Relaxed structures from a DFT study of N on Se's site at the Se core of the 30° Shockley partial in ZnSe (F-43m)

They can include metastable forms and reference structures, such as a clean host or a free molecule. Learned potentials proposed many of the starting structures, and made any amorphous part.

The defect in the dipole's cell (NSe287Zn288, charge +1), relaxed in r2SCAN:
576
Lattice="21.4935 -19.6491 0.9503 20.2659 19.6491 -1.1305 0 0 16.0278" pbc="T T T"
Zn 27.24 10.25 -0.514
Se 27.252 12.686 -0.471
Se 22.654 6.128 -0.353
Zn 17.999 6.916 -0.361
Zn 24.946 6.97 -0.411
Se 17.994 9.38 -0.383
Se 24.939 9.413 -0.424
Zn 13.342 10.184 -0.449
Zn 20.306 10.206 -0.376
Se 13.367 12.66 -0.438
Zn 15.698 13.463 -0.362
Zn 22.646 13.496 -0.375
Zn 22.694 3.678 -0.277
Se 20.331 12.666 -0.347
Se 22.703 15.956 -0.291
Zn 18.091 16.762 -0.258
Se 25.231 -0.42 -0.08
Zn 27.476 0.465 -0.103
Zn 25.417 -2.876 0.11
Zn 18.408 -2.847 0.076
Se 30.209 -3.622 0.226
Se 13.923 -6.953 0.343
Zn 30.192 -6.126 0.318
Zn 11.633 -2.878 0.277
Zn 9.317 -6.197 0.527
Se 9.348 -3.779 0.59
Zn 32.561 -2.913 0.575
Se 37.249 -3.718 0.667
Zn 4.761 -2.885 0.785
Se 39.714 -0.424 0.825
Zn 9.726 0.374 0.776
Se 4.938 -0.405 0.942
Se 32.774 -0.417 0.864
Zn 37.429 0.418 0.867
Zn 2.609 0.428 0.99
Se 37.594 2.866 1.064
Zn 5.127 3.707 1.171
Zn 33.084 3.794 1.208
Se 9.849 2.797 1.289
Se 33.069 6.209 1.277
Zn 30.74 0.669 1.403
Zn 7.534 6.905 1.374
Se 30.754 3.034 1.453
Zn 12.222 3.524 1.457
Se 12.184 6.03 1.501
Zn 28.407 7.021 1.462
Se 28.408 9.446 1.478
Zn 26.119 13.52 1.546
Se 26.124 6.155 1.588
Zn 14.495 6.886 1.585
Zn 21.482 6.944 1.648
Se 14.502 9.362 1.563
Se 21.473 9.4 1.627
Zn 16.823 10.181 1.617
Zn 23.78 10.235 1.586
Se 16.852 12.649 1.641
Se 23.802 12.689 1.619
Se 16.927 2.834 1.694
Se 23.881 2.856 1.735
Zn 19.224 3.659 1.728
Zn 26.145 3.719 1.658
Se 19.179 6.118 1.655
Zn 19.174 13.475 1.661
Se 19.232 15.937 1.737
Zn 21.555 16.776 1.72
Se 14.854 -0.459 1.814
Se 21.741 -0.415 1.902
Se 28.702 -0.406 1.926
Zn 17.139 0.368 1.866
Zn 24.025 0.411 1.898
Se 24.28 -16.767 2.113
Zn 19.649 -15.936 2.139
Se 19.616 -3.677 2.076
Se 26.637 -3.668 2.136
Zn 15.013 -2.887 2.12
Zn 21.912 -2.862 2.067
Se 19.705 -13.487 2.209
Se 26.672 -13.492 2.221
Zn 22.026 -12.661 2.188
Se 22.043 -10.208 2.205
Zn 17.412 -9.366 2.241
Zn 24.362 -9.396 2.218
Se 17.372 -6.924 2.206
Se 24.355 -6.936 2.181
Zn 19.683 -6.122 2.168
Zn 26.674 -6.141 2.227
Zn 28.96 -2.893 2.184
Zn 15.125 -12.636 2.297
Se 29.028 -10.26 2.305
Se 15.106 -10.205 2.333
Se 31.362 -6.954 2.341
Se 12.712 -3.718 2.328
Zn 31.35 -9.444 2.389
Zn 12.759 -6.144 2.353
Zn 10.465 -9.409 2.488
Se 10.451 -6.983 2.539
Zn 33.698 -6.181 2.51
Se 33.745 -3.698 2.581
Zn 8.297 -2.975 2.628
Zn 36.099 -2.903 2.673
Se 5.924 -3.667 2.763
Zn 40.885 0.425 2.833
Se 8.824 -0.55 2.862
Se 36.247 -0.434 2.855
Zn 33.999 0.461 2.889
Se 1.422 -0.41 2.972
Zn 5.742 0.563 3.006
Zn 36.482 3.719 3.079
Se 6.323 2.878 3.195
Se 34.157 2.888 3.189
Zn 31.91 7.018 3.299
Zn 8.762 3.52 3.355
Se 8.691 6.026 3.385
Zn 29.549 3.822 3.473
Se 29.588 6.231 3.453
Zn 11.017 6.866 3.489
Se 11.016 9.357 3.453
Zn 27.229 10.228 3.494
Se 27.217 12.66 3.545
Se 13.393 2.831 3.599
Se 15.683 6.105 3.611
Zn 24.946 6.963 3.596
Se 17.991 9.38 3.626
Se 24.928 9.404 3.584
Zn 13.339 10.176 3.557
Zn 20.305 10.204 3.632
Se 13.365 12.654 3.568
Zn 15.696 13.46 3.644
Zn 22.641 13.49 3.632
Se 20.419 2.851 3.747
Se 27.326 2.889 3.666
Zn 15.745 3.648 3.671
Zn 22.706 3.68 3.731
Se 22.654 6.127 3.655
Zn 18.002 6.919 3.651
Se 20.326 12.663 3.659
Se 22.691 15.947 3.708
Zn 18.089 16.762 3.748
Zn 13.947 0.498 3.788
Se 11.008 -0.59 3.914
Se 18.291 -0.42 3.914
Se 25.226 -0.42 3.921
Zn 20.58 0.403 3.904
Zn 27.473 0.464 3.901
Se 20.787 -16.771 4.133
Zn 23.116 -15.938 4.117
Se 16.161 -3.692 4.141
Se 23.111 -3.675 4.085
Zn 18.454 -2.866 4.075
Zn 25.419 -2.876 4.117
Se 23.179 -13.485 4.187
Zn 18.565 -12.652 4.219
Zn 25.504 -12.666 4.214
Se 18.565 -10.205 4.24
Se 25.532 -10.205 4.226
Zn 20.881 -9.391 4.209
Se 20.859 -6.94 4.175
Se 27.868 -6.936 4.244
Zn 16.221 -6.134 4.228
Zn 23.169 -6.131 4.175
Se 30.209 -3.624 4.233
Se 16.25 -13.489 4.287
Zn 13.945 -9.397 4.349
Zn 27.864 -9.414 4.287
Se 13.919 -6.965 4.348
Zn 30.193 -6.128 4.324
Zn 11.472 -3.011 4.325
Se 11.629 -10.207 4.479
Zn 9.275 -6.24 4.57
Zn 32.561 -2.914 4.581
Se 9.216 -3.819 4.697
Se 37.247 -3.72 4.672
Zn 4.75 -2.899 4.782
Se 39.715 -0.424 4.823
Se 32.772 -0.417 4.871
Zn 37.429 0.417 4.87
Se 4.852 -0.428 4.982
Zn 2.553 0.433 4.999
Se 37.593 2.865 5.069
Zn 5.118 3.711 5.203
Zn 33.083 3.791 5.214
Se 33.068 6.206 5.284
Zn 30.737 0.666 5.409
Zn 7.527 6.923 5.355
Se 9.909 2.778 5.453
Se 30.753 3.032 5.461
Se 12.193 6.084 5.529
Zn 28.408 7.022 5.472
Se 28.408 9.447 5.487
Zn 12.23 3.614 5.626
Se 26.126 6.157 5.597
Zn 14.514 6.906 5.612
Se 14.507 9.376 5.572
Se 21.465 9.392 5.636
Zn 16.828 10.19 5.627
Zn 23.771 10.221 5.597
Se 16.853 12.655 5.648
Se 23.777 12.67 5.632
Zn 26.088 13.492 5.569
Se 16.924 2.844 5.709
Se 23.886 2.858 5.744
Zn 19.234 3.657 5.738
Zn 26.15 3.721 5.667
Se 19.175 6.115 5.665
Zn 21.48 6.939 5.658
Zn 19.174 13.478 5.669
Se 19.23 15.939 5.742
Zn 21.554 16.778 5.729
Se 14.75 -0.419 5.914
Se 21.764 -0.417 5.924
Se 28.697 -0.406 5.932
Zn 17.084 0.39 5.885
Zn 24.045 0.413 5.912
Zn 10.199 0.354 5.982
Se 24.271 -16.765 6.114
Zn 19.648 -15.934 6.144
Se 19.625 -3.68 6.09
Se 26.636 -3.667 6.143
Zn 14.975 -2.88 6.117
Zn 21.923 -2.866 6.078
Se 19.704 -13.484 6.216
Se 26.668 -13.486 6.213
Zn 22.026 -12.661 6.194
Se 22.043 -10.207 6.212
Zn 24.362 -9.394 6.224
Se 17.386 -6.944 6.232
Se 24.353 -6.934 6.188
Zn 19.691 -6.127 6.178
Zn 26.673 -6.141 6.233
Zn 28.959 -2.892 6.19
Zn 15.124 -12.642 6.303
Se 15.107 -10.212 6.339
Se 29.027 -10.249 6.297
Zn 17.418 -9.385 6.255
Se 31.364 -6.957 6.345
Se 12.691 -3.714 6.309
Zn 31.354 -9.448 6.393
Zn 12.754 -6.154 6.356
Zn 10.464 -9.412 6.504
Zn 33.699 -6.182 6.516
Se 10.452 -6.986 6.56
Se 33.745 -3.699 6.587
Zn 8.133 -2.872 6.731
Zn 36.1 -2.903 6.679
Se 5.832 -3.712 6.79
Zn 40.872 0.425 6.841
Se 36.248 -0.434 6.86
Zn 33.999 0.461 6.895
Se 8.173 -0.454 7.034
Se 1.403 -0.409 6.988
Zn 5.981 0.496 6.996
Zn 36.482 3.719 7.085
Se 6.281 2.919 7.207
Se 34.157 2.887 7.195
Zn 31.912 7.017 7.308
Zn 8.676 3.666 7.379
Se 8.675 6.129 7.386
Zn 29.55 3.822 7.482
Se 29.59 6.231 7.462
Zn 11.022 6.893 7.528
Se 11.019 9.379 7.467
Zn 27.241 10.251 7.506
Se 13.456 2.839 7.65
Se 15.694 6.117 7.628
Zn 24.95 6.97 7.605
Se 17.993 9.388 7.635
Se 24.939 9.412 7.592
Zn 13.343 10.185 7.571
Zn 20.306 10.209 7.643
Se 13.367 12.661 7.576
Se 27.243 12.686 7.554
Zn 22.636 13.497 7.646
Se 27.328 2.89 7.676
Zn 15.769 3.657 7.722
Zn 22.707 3.682 7.74
Se 22.658 6.131 7.663
Zn 18.007 6.928 7.666
Se 20.323 12.666 7.669
Zn 15.698 13.463 7.654
Se 22.677 15.951 7.725
Se 20.42 2.854 7.756
Zn 18.089 16.763 7.756
Se 18.274 -0.414 7.903
Se 25.227 -0.418 7.938
Zn 20.567 0.404 7.906
Zn 27.475 0.465 7.913
Se 11.473 -0.456 7.962
Se 20.781 -16.77 8.138
Zn 23.11 -15.935 8.124
Se 16.141 -3.674 8.132
Se 23.112 -3.673 8.099
Zn 18.436 -2.859 8.079
Zn 25.42 -2.875 8.126
Zn 13.721 0.419 8.055
Se 23.18 -13.481 8.191
Zn 25.509 -12.667 8.22
Zn 18.566 -12.65 8.231
Se 25.534 -10.205 8.23
Zn 20.882 -9.388 8.218
Se 20.859 -6.938 8.188
Se 27.869 -6.934 8.248
Zn 16.216 -6.116 8.235
Zn 23.17 -6.13 8.185
Se 30.21 -3.622 8.238
Se 16.251 -13.49 8.294
Se 18.566 -10.203 8.26
Zn 27.865 -9.414 8.291
Se 13.921 -6.964 8.343
Zn 30.194 -6.125 8.327
Zn 11.557 -2.88 8.346
Zn 13.948 -9.394 8.352
Se 11.633 -10.209 8.488
Zn 9.296 -6.16 8.582
Zn 32.563 -2.913 8.588
Se 9.281 -3.731 8.677
Se 37.247 -3.718 8.68
Zn 4.724 -2.848 8.813
Se 39.709 -0.423 8.834
Se 32.777 -0.416 8.879
Zn 37.425 0.418 8.879
Se 4.824 -0.392 8.963
Zn 2.55 0.444 9.012
Zn 9.485 0.347 9.149
Se 37.591 2.866 9.077
Zn 5.103 3.715 9.213
Zn 33.086 3.792 9.222
Se 33.073 6.207 9.291
Zn 30.742 0.669 9.417
Se 9.832 2.807 9.374
Zn 7.511 6.947 9.383
Se 30.756 3.034 9.469
Se 12.176 6.041 9.543
Zn 28.409 7.026 9.479
Se 28.411 9.452 9.495
Se 26.127 6.158 9.605
Zn 14.489 6.887 9.624
Se 14.501 9.365 9.581
Se 21.472 9.398 9.643
Zn 16.821 10.182 9.638
Zn 23.778 10.23 9.603
Se 23.789 12.678 9.637
Zn 26.099 13.516 9.572
Se 16.946 2.844 9.734
Zn 12.23 3.53 9.662
Zn 26.147 3.721 9.675
Se 19.184 6.123 9.673
Zn 21.486 6.945 9.666
Se 16.849 12.65 9.657
Zn 19.17 13.476 9.679
Zn 21.544 16.781 9.741
Se 23.883 2.858 9.753
Zn 19.234 3.666 9.754
Se 19.223 15.937 9.754
Se 21.736 -0.41 9.94
Se 28.703 -0.405 9.94
Zn 17.132 0.379 9.931
Zn 24.022 0.412 9.921
Se 24.252 -16.753 10.125
Se 19.611 -3.669 10.094
Zn 21.909 -2.859 10.085
Se 14.861 -0.411 10.057
Zn 19.646 -15.934 10.15
Se 19.707 -13.485 10.224
Se 26.66 -13.476 10.229
Zn 22.028 -12.659 10.2
Se 22.045 -10.206 10.22
Zn 24.365 -9.394 10.231
Se 24.356 -6.934 10.195
Zn 19.681 -6.115 10.186
Zn 26.676 -6.139 10.238
Se 26.638 -3.666 10.151
Zn 28.961 -2.892 10.197
Zn 14.999 -2.847 10.153
Zn 15.128 -12.637 10.31
Se 15.11 -10.206 10.344
Se 29.022 -10.227 10.311
Zn 17.413 -9.356 10.268
Se 17.37 -6.912 10.253
Se 12.721 -3.718 10.315
Zn 31.35 -9.431 10.403
Se 31.364 -6.943 10.353
Zn 12.764 -6.132 10.354
Zn 10.465 -9.395 10.506
Zn 33.701 -6.176 10.525
Se 10.459 -6.97 10.557
Se 33.747 -3.694 10.595
Zn 36.102 -2.9 10.688
Zn 8.179 -2.85 10.717
Se 5.86 -3.691 10.786
Se 36.252 -0.432 10.872
Zn 40.866 0.427 10.853
Zn 34.003 0.462 10.905
Se 1.391 -0.407 10.999
Se 8.258 -0.438 11.046
Zn 6.02 0.429 10.969
Zn 36.484 3.722 11.094
Se 6.264 2.884 11.205
Se 34.16 2.889 11.204
Zn 31.914 7.021 11.311
Zn 8.65 3.621 11.356
Se 8.668 6.106 11.387
Zn 29.55 3.826 11.488
Se 29.591 6.234 11.468
Zn 11.009 6.896 11.516
Se 11.015 9.383 11.469
Zn 27.244 10.258 11.512
Se 13.45 2.691 11.646
Se 15.685 6.096 11.628
Zn 24.95 6.973 11.613
Se 17.992 9.378 11.642
Se 24.942 9.415 11.599
Zn 13.34 10.185 11.575
Zn 20.304 10.204 11.649
Se 13.367 12.662 11.583
Se 27.253 12.691 11.556
Zn 22.64 13.497 11.649
Se 27.328 2.892 11.682
Zn 15.692 3.622 11.718
Se 22.659 6.131 11.671
Zn 17.993 6.913 11.672
Se 20.326 12.663 11.675
Zn 15.698 13.464 11.661
Se 22.687 15.951 11.727
Se 20.42 2.852 11.767
Zn 22.703 3.682 11.75
Zn 18.091 16.764 11.768
Se 11.612 -0.515 11.854
Se 25.228 -0.419 11.938
Zn 20.535 0.402 11.942
Zn 27.474 0.465 11.916
Se 18.25 -0.399 11.983
Se 20.775 -16.768 12.147
Zn 23.101 -15.93 12.131
Se 23.108 -3.674 12.102
Zn 25.415 -2.877 12.132
Zn 18.418 -2.836 12.082
Se 23.176 -13.476 12.202
Zn 25.504 -12.659 12.23
Zn 18.568 -12.649 12.236
Se 25.532 -10.198 12.241
Zn 20.883 -9.386 12.225
Se 20.858 -6.936 12.192
Zn 23.169 -6.129 12.19
Se 16.124 -3.611 12.199
Se 30.21 -3.618 12.247
Se 16.252 -13.486 12.303
Se 18.568 -10.202 12.26
Zn 27.861 -9.401 12.303
Se 13.931 -6.96 12.342
Se 27.868 -6.925 12.258
Zn 30.194 -6.121 12.338
Zn 16.203 -6.048 12.264
Zn 13.953 -9.386 12.357
Zn 11.6 -2.833 12.393
Zn 13.869 0.082 12.422
Se 11.638 -10.205 12.486
Zn 9.308 -6.151 12.583
Zn 32.563 -2.911 12.596
Se 9.312 -3.731 12.669
Se 37.248 -3.717 12.69
Zn 4.739 -2.853 12.806
Se 32.775 -0.415 12.886
Se 39.717 -0.422 12.854
Zn 37.432 0.419 12.892
Se 4.83 -0.396 12.96
Zn 2.557 0.444 13.005
Zn 9.774 0.315 13.114
Se 37.593 2.867 13.087
Zn 5.102 3.711 13.195
Zn 33.085 3.795 13.229
Se 33.071 6.209 13.297
Zn 30.739 0.669 13.423
Se 9.858 2.808 13.352
Zn 7.511 6.946 13.373
Se 30.755 3.034 13.475
Zn 12.243 3.573 13.541
Se 12.181 6.068 13.53
Zn 28.412 7.033 13.485
Se 28.419 9.459 13.5
Se 26.13 6.162 13.611
Zn 14.498 6.894 13.613
Se 14.505 9.371 13.585
Se 21.466 9.387 13.648
Zn 16.825 10.186 13.64
Zn 23.772 10.225 13.607
Se 23.791 12.677 13.641
Zn 26.104 13.512 13.569
Se 16.898 2.767 13.713
Zn 26.149 3.725 13.681
Se 19.166 6.087 13.677
Zn 21.465 6.928 13.67
Se 16.855 12.654 13.663
Zn 19.176 13.479 13.683
Zn 21.562 16.78 13.743
Se 23.887 2.859 13.76
Zn 19.183 3.613 13.75
Se 19.237 15.94 13.761
Se 21.76 -0.417 13.939
Se 28.7 -0.405 13.946
Zn 16.724 0.247 13.897
Zn 24.037 0.414 13.926
N 14.923 -0.454 13.977
Se 24.251 -16.754 14.129
Se 19.607 -3.668 14.103
Zn 21.903 -2.867 14.091
Zn 14.966 -2.405 14.115
Zn 19.648 -15.935 14.162
Se 19.707 -13.485 14.233
Se 26.66 -13.48 14.233
Zn 22.029 -12.66 14.213
Se 22.046 -10.207 14.228
Zn 24.365 -9.394 14.243
Se 17.378 -6.925 14.243
Se 24.355 -6.934 14.204
Zn 19.682 -6.107 14.191
Se 26.636 -3.667 14.158
Zn 28.959 -2.891 14.205
Zn 15.126 -12.633 14.318
Se 29.022 -10.229 14.317
Zn 17.413 -9.364 14.267
Zn 26.674 -6.141 14.251
Se 12.826 -3.697 14.313
Se 15.106 -10.202 14.354
Zn 31.351 -9.435 14.409
Se 31.363 -6.946 14.361
Zn 12.811 -6.108 14.356
Zn 10.478 -9.392 14.503
Se 10.496 -6.968 14.545
Zn 33.7 -6.177 14.532
Se 33.746 -3.695 14.602
Zn 8.201 -2.865 14.686
Zn 36.1 -2.901 14.696
Se 5.874 -3.69 14.786
Se 8.275 -0.425 14.913
Se 36.248 -0.433 14.879
Zn 40.891 0.424 14.868
Zn 6.046 0.466 14.919
Zn 34 0.463 14.911
Se 1.428 -0.407 15.015
Zn 36.483 3.722 15.101
Se 6.278 2.901 15.198
Se 34.158 2.889 15.211
Zn 8.664 3.648 15.305
Zn 31.913 7.023 15.318
Se 8.674 6.117 15.385
Zn 13.893 0.214 15.497
Zn 29.551 3.825 15.494
Se 29.591 6.233 15.474
Zn 11.02 6.891 15.514
Se 11.017 9.378 15.477
Se 13.46 2.738 15.56
Se 15.688 6.101 15.629
Se 27.329 2.891 15.689
Zn 15.728 3.634 15.669
Se 11.636 -0.564 15.794
Se 20.409 2.847 15.767
Se 18.242 -0.417 15.874
Zn 20.526 0.394 15.902
Zn 23.115 -15.938 16.141
Se 23.11 -3.675 16.108
Se 16.112 -3.629 16.098
Se 20.786 -16.771 16.158
Se 23.182 -13.484 16.214
Zn 18.565 -12.651 16.242
Zn 25.512 -12.671 16.238
Zn 20.881 -9.387 16.23
Se 20.858 -6.937 16.196
Zn 16.205 -6.06 16.229
Zn 23.168 -6.13 16.198
Se 16.25 -13.487 16.309
Se 18.566 -10.204 16.264
Se 25.534 -10.208 16.252
Zn 27.866 -9.419 16.318
Se 27.869 -6.938 16.269
Zn 13.949 -9.381 16.369
Se 11.634 -10.203 16.496
